formula & system & method & remark & energy difference ΔE relative to the bulk tetragonal rutile (P42/mnm) phase [meV per cation] & ΔE_bulk of the parent crystal vs. rutile (P42/mnm) [meV per cation] \\
\hline
free-standing (210)-cut slab of Pbca TiO2 (brookite) containing 4 layers of metal atoms & 9.2 x 5.4 x 5.1 Å reference cell for hkl, uncovered surfaces & LDA on r2SCAN+rVV10 geometries & not checked against measurements; these methods wrongly put other TiO2 phases below rutile & 242.8 & -31.7 \\